DFT results

## CoNiInSb (space group Pmma), neutral B interstitial, 32-atom cell
DFT (PBEsol) results
remark: doubtful
cell spin magnetic moment: 3.135 Bohr magnetons

## SrSiO3 (space group P-1), Lu substituting for Sr (site 3 of 3), 1 in 6
r2SCAN meta-GGA results
cell spin magnetic moment: 1 Bohr magnetons
largest single-site spin moment (m_max): 0.120 Bohr magnetons